Simulation summary

## CHCC* → CH* + C2* on Al/Ni-terminated NiAl(110)
optB88-vdW//rev-vdW-DF2 results
remark: not checked against measurements
reaction energy with each species adsorbed separately: 0.02 eV

## amorphous HfO2 with 6.7 OH/nm², reaction OH* + PhPO3H2 → C6H6O3P* + H2O (PhPO3H2 = phenylphosphonic acid), 1.19 nm² cell, gas at 10 Pa
transition-state theory on HSE06-D3(BJ)//r2SCAN+rVV10 results
remark: r2SCAN+rVV10 missed its lab check on sticking probabilities; no saddle was found; one patch of a glass that a learned potential made; other bonds change too; with estimated vibrations
log10 of the net rate per site in s⁻¹ at 150 °C, ignoring competing reactions: 4.3
log10 of the net rate per site in s⁻¹ at 250 °C, ignoring competing reactions: 4.3
log10 of the net rate per site in s⁻¹ at 350 °C, ignoring competing reactions: 3.8
log10 of the net rate per site in s⁻¹ at 450 °C, ignoring competing reactions: 3.5

## [Ta(C10H12N2O8)(OH)(H2O)]⁰(aq), square antiprismatic, singlet, ligand bound by 2 amine N and 4 carboxyl O; ligand, in any protonation state: ethylenediaminetetraacetate
ωB97M-V/SMD//B3LYP-D4 with no outer waters results
highest occupied MO energy: -10.527 eV
ε_LUMO (orbital may be diffuse): -0.099 eV
solvation energy ΔE_solv in implicit solvent: -218.2 kJ/mol
total dipole moment: 9.77 D

## zinc-blende GeSi (F-43m), Br on Ge's site, ordered model, charge +1
DFT-r2SCAN results
remark: rough, as its electronic state depends on the k-points; rough, as an atom is too loosely held to be harmonic
Br–Si stretching force constant for the nearest Si atom: 0.5 eV/Å²
k_stretch(Br–Si) for the 2nd–4th closest Si atoms to Br: -0.2 eV/Å²

## amorphous oxide with a metal composition of In:Ga:Zn = 4:1:1, In atom (bonded to 6 O; 3.97 Å from the defect) at interstitial H (charge -1; as a hydroxyl; nearest metals Ga at 2.5 Å, Zn at 2.7 Å, In at 2.7 Å, Zn at 3.1 Å and In at 3.2 Å)
DFT-r2SCAN results
remark: not checked against measurements; a learned potential made the glass; it may ionize in a larger cell; metals trap two of the electrons, and in HSE06 such forms are almost never as stable as charge +1; without the cell's charged background, about 0.2 eV higher per unit of positive charge; with the core hole its sign may differ
In 1s XPS binding energy shift (initial-state approximation) referenced to the mean of all In sites in the defect-free film: -0.04 eV
initial-state chemical shift of the In 1s XPS binding energy from the same atom's defect-free value: 0.10 eV

## amorphous oxide with a metal composition of In:Ga:Zn = 4:2:3, O atom (bonded to 1 In and 2 Ga; 3.87 Å from the defect) at interstitial H (charge -1; as a hydroxyl; nearest metals In at 2.3 Å, In at 2.5 Å, Zn at 2.5 Å, In at 2.6 Å and In at 2.8 Å)
LAK on r2SCAN geometries results
remark: such values missed their lab check; a learned potential made the glass; metals trap two of the electrons, and in HSE06 such forms are almost never as stable as charge +1
C_Q(¹⁷O): 4.89 MHz

## 2H-aluminium nitride, Mg-on-Al substitution, charge -1, no free-carrier scattering, 1e20 defects/cm³
PBEsol (partly with r2SCAN force constants) + T-matrix and Boltzmann transport results
remark: the same calculation in r2SCAN missed its lab check on dopants that give free carriers; the defect's scattering is probably a little low
phonon thermal conductivity normal to the c-axis at room temperature: 258 W/(m·K)
κL ∥ c at room temperature: 237 W/(m·K)

## V_O with added N near the a-Al2O3/a-InGaZnO4 interface, 1.5 Å into the amorphous InGaZnO4 from interface 1
DFT-HSE06 results
remark: one site in one model
net spin magnetic moment in charge state +2: 1 μ_B
closest-neighbor bond length of the N atom, to O, charge state +2: 1.369 Å
IAO partial charge on N (charge state +2): -0.27 e
maximum Hirshfeld spin moment on a single atom (N), charge state +2: 0.67 μ_B

## transition state of the gas-phase ligand exchange MoH2Cp2 + Zn(C2H5)2 → MoH(C2H5)Cp2 + ZnH(C2H5), singlet path
ωB97X-D3(BJ) results
imaginary frequency ν‡ (absolute value): 185 1/cm
additional inter-reactant Mo–Zn bond distance: 2.73 Å
Mayer bond order of the additional Mo–Zn bond between the two reactants: 0.25
Hirshfeld fragment charge (first reactant): 0.10 e

## Ru adatom on a free-standing 1H-TaS2 monolayer containing a single top-layer S vacancy
r2SCAN+rVV10 on rev-vdW-DF2 geometries results
remark: this method missed its lab check; noisy, as this method makes the sheet falsely magnetic
binding energy at the global-minimum site with respect to the free atom, positive if bound: 5.26 eV
transition-state energy for penetration relative to the free atom: -3.06 eV
energy at the global minimum site vs. adatom on the pristine sheet: -0.83 eV
energy relative to an adatom on the pristine sheet at the transition state for passing through: 1.37 eV

## P at the (11-21)[1-100] symmetric tilt boundary in hexagonal close-packed Ru, substituting for Ru, 4.77 solute atoms per nm²
r2SCAN + Landauer transport results
remark: this method missed its lab check on pure metals' clean boundaries; the solute changed the boundary's structure; may not be converged
excess specific resistance relative to the clean boundary: 0.409 fΩ m²
RA product: 0.805 fΩ m²
mean electron reflection probability: 55.9 %
Landauer conductance divided by cross-sectional area: 0.6937 ×10¹⁵ S/m²

## gaseous AsO(OH), name: hydroxooxoarsenic
ωB97X-D3(BJ) results
harmonic frequency 1 of 6 (lowest to highest): 310 1/cm
harmonic frequency 2 of 6 (lowest to highest): 545 1/cm
harmonic frequency 3 of 6 (lowest to highest): 723 1/cm
harmonic frequency 4 of 6 (lowest to highest): 941 1/cm
harmonic frequency 5 of 6 (lowest to highest): 1058 1/cm
harmonic frequency 6 of 6 (lowest to highest): 3803 1/cm